DFT results

CdHgSe2 (P3m1) (-0.75% uniaxial strain along [1-100]) was studied in DFT-PBE, where its lowest optical-branch frequency at the BZ center (negative for an imaginary mode) equals 27.39 1/cm.

tetragonal ordered InP0.5As0.5 (P-4m2, no. 115) (under 1 GPa) was studied in DFT-PBEsol, where its lowest optical-branch frequency at the BZ center (negative for an imaginary mode) equals 61.64 1/cm.

Within DFT-PBE, trigonal Zn2Mg2S3Se (P3m1, no. 156) is found to have a lowest optical-branch frequency at the BZ center (negative for an imaginary mode) of 54.91 1/cm, a relative permittivity εr (electronic contribution, averaged over directions) of 5.171 and a direction-averaged n(0) of 2.274.

BiSb (R3m) was studied in DFT (r2SCAN), where its lowest optical-branch frequency at the BZ center (negative for an imaginary mode) equals 100.6 1/cm.

Within PET-OMAD-S (machine-learned potential), Mg2SSe (P3m1) is found to have a lowest optical-branch frequency at the BZ center (negative for an imaginary mode) of 61.41 1/cm.

NbTiV2O8 (Pm) was studied in MACE-MPA-0 (machine-learned potential), where its lowest optical-branch frequency at the BZ center (negative for an imaginary mode) equals -85.07 1/cm.

Within PET-MAD-S 1.6 (machine-learned potential), monoclinic GeCSi10 (Cm, no. 8) (sheared by +3.38% between the [010] and [001] axes) is found to have a lowest optical-branch frequency at the BZ center (negative for an imaginary mode) of 115.7 1/cm.

trigonal ordered Mg0.5Hg0.5O (P3m1, no. 156) was studied in MACE-MPA-0 (machine-learned potential), where its lowest optical-branch frequency at the BZ center (negative for an imaginary mode) equals 41.05 1/cm.

cubic potassium iodide (KI) (Fm-3m, no. 225) (uniaxial strain ∥ [110]: -1%) was studied in DFT-PBEsol, where its lowest optical-branch frequency at the BZ center (negative for an imaginary mode) equals 98.58 1/cm, its relative permittivity εr (electronic contribution, averaged over directions) equals 2.954 and its direction-averaged n(0) equals 1.719. Measurements on unstrained KI (cubic, Fm-3m) find a refractive index of 1.667 (at 589 nm). Measurements on unstrained KI (rock-salt, Fm-3m) find an electronic permittivity of 2.69 (square of optical refractive index).

Within SevenNet-l3i5 (machine-learned potential), monoclinic Pd3HgCd3Sn intermetallic (Pm, no. 6) is found to have a lowest optical-branch frequency at the BZ center (negative for an imaginary mode) of 39.04 1/cm.

tetragonal rutile tin dioxide (under biaxial strain of +1.2% in the (110) plane) was studied in SevenNet-l3i5 (machine-learned potential), where its lowest optical-branch frequency at the BZ center (negative for an imaginary mode) equals 123.6 1/cm.

orthorhombic TiV intermetallic (Pmmn, no. 59) was studied in PET-MAD-S 1.6 (machine-learned potential), where its lowest optical-branch frequency at the BZ center (negative for an imaginary mode) equals 69.13 1/cm.

Within PET-OMAD-S (machine-learned potential), SbIn2Bi3 (P-6m2) is found to have a lowest optical-branch frequency at the BZ center (negative for an imaginary mode) of 39.35 1/cm.

TaSbO5 (Pm) was studied in DFT-PBEsol, where its lowest optical-branch frequency at the BZ center (negative for an imaginary mode) equals 65.77 1/cm, its relative permittivity εr (electronic contribution, averaged over directions) equals 4.668 and its direction-averaged n(0) equals 2.160.

Within DFT-PBEsol, ilmenite-type ZnTiO3 (R-3) is found to have a lowest optical-branch frequency at the BZ center (negative for an imaginary mode) of 138.1 1/cm, a relative permittivity εr (electronic contribution, averaged over directions) of 5.900, a direction-averaged n(0) of 2.429 and a birefringence Δn (ne − no) of -0.239.

K3ClBr2 (P-6m2) was studied in PET-OMat-S (machine-learned potential), where its lowest optical-branch frequency at the BZ center (negative for an imaginary mode) equals 41.08 1/cm.

orthorhombic ordered Sn0.5Ge0.5O2 (Cmmm, no. 65) was studied in PET-MAD-S 1.6 (machine-learned potential), where its lowest optical-branch frequency at the BZ center (negative for an imaginary mode) equals 136.9 1/cm.

Within DFT-PBEsol, trigonal ordered Sc0.5Ga0.5N (P3m1, no. 156) (lattice parameters set to ScAlN2 values) is found to have a lowest optical-branch frequency at the BZ center (negative for an imaginary mode) of 146.4 1/cm, a relative permittivity εr (electronic contribution, averaged over directions) of 6.535, a direction-averaged n(0) of 2.556 and a birefringence Δn (ne − no) of -0.031.

Within PET-OMat-S (machine-learned potential), rhombohedral ordered Cd0.5Zn0.5Te (R3m, no. 160) is found to have a lowest optical-branch frequency at the BZ center (negative for an imaginary mode) of 33.27 1/cm.

trigonal ordered In0.5Al0.5Sb (P3m1, no. 156) (sheared by +5.4% between the [11-20] and [0001] axes) was studied in DFT-PBEsol, where its lowest optical-branch frequency at the BZ center (negative for an imaginary mode) equals 34.15 1/cm.

BaSrZr2O6 (Amm2) was studied in DFT-PBEsol, where its lowest optical-branch frequency at the BZ center (negative for an imaginary mode) equals -28.94 1/cm.

orthorhombic tridymite (silica) (C222_1, no. 20) (under biaxial strain of +2% in the (001) plane) was studied in PET-OMAD-S (machine-learned potential), where its lowest optical-branch frequency at the BZ center (negative for an imaginary mode) equals 40.46 1/cm.

trigonal Al2AsBi (P3m1, no. 156) was studied in DFT (LDA), where its lowest optical-branch frequency at the BZ center (negative for an imaginary mode) equals 29.74 1/cm.

monoclinic copper niobium oxide Cu2Nb4O11 (C2/m, no. 12) was studied in DFT-PBEsol, where its lowest optical-branch frequency at the BZ center (negative for an imaginary mode) equals -37.74 1/cm.